DFT results

ruthenium nickel phosphide RuNiP (P-62m)
functional: MACE-MPA-0 (machine-learned potential)
elastic stiffness coefficient c44: 84.80 GPa
VRH Poisson's ratio: 0.353
polycrystalline longitudinal sound velocity: 6.123 km s⁻¹
transverse sound velocity v_t of the polycrystalline aggregate: 2.918 km s⁻¹
Debye temperature from elastic constants: 429.4 K